DFT results

When the reaction RhCp(CO)2* + O* → RhCp(CO)* + CO2* on Rh(211) precovered with 7.9 O per nm² (A = 1.78 nm²) is calculated with r2SCAN+rVV10//rev-vdW-DF2 (remark: the same calculation in rev-vdW-DF2 missed its lab check on clean surfaces' barriers; the layer rearranges into a higher form than its reference, and a lower one may exist; an adsorbate's ring lies on the surface, and has nearly left its metal; the barrier may be too low, as DFT didn't follow the whole path; the slab's lower magnetic state isn't used), the activation barrier from the separately adsorbed reactants is 1.85 eV. When CH3OH* + I* → CH3O* + HI* on Mo(111) is calculated with RPBE//rev-vdW-DF2 (remark: the top lies below the separated reactants or products), the activation barrier from the separately adsorbed reactants is 1.35 eV. We ran optB88-vdW//rev-vdW-DF2 on the reaction Zr(CH3)Br3* + H* → ZrBr3* + CH4* on Al-terminated D023-ZrAl3(110) (remark: the same calculation in rev-vdW-DF2 missed its lab check) and found that its activation barrier from the separately adsorbed reactants is 0.98 eV. We ran RPBE//rev-vdW-DF2 on the reaction Ru(acac)2(CO)2* + O* → Ru(CH3C(O)CHC(CH2)O)(acac)(CO)2* + OH* on Ru(0001) precovered with 7.5 O per nm² (1.59 nm² cell, acac: acetylacetonate) and found that its activation barrier from the separately adsorbed reactants is 1.23 eV. When the conversion of Al(CH3CH(CH2)CH3)2 and NiCl2 into Al(CH3CH(CH2)CH3)2Cl and NiCl (all adsorbed) on the aluminum-terminated (10-11) face of Ni2Al3 is calculated with optB88-vdW//rev-vdW-DF2 (remark: the same calculation in rev-vdW-DF2 missed its lab check; a lower path, on which other bonds change too, may exist), the activation barrier from the separately adsorbed reactants is 0.84 eV. When the reaction Ir(MeCp)(chd)* + O* → Ir(cyclo[C(CH2)CHCHCHCH])(chd)* + OH* on Ir(211) precovered with 7.7 O per nm² (1.82 nm² cell, chd: 1,3-cyclohexadiene) is calculated with r2SCAN+rVV10//rev-vdW-DF2 (remark: the same calculation in rev-vdW-DF2 missed its lab check on clean surfaces' barriers; an adsorbate's ring lies on the surface, and has nearly left its metal; an adsorbed state may be short-lived; the barrier may be too low, as DFT didn't follow the whole path), the activation barrier from the separately adsorbed reactants is 0.74 eV.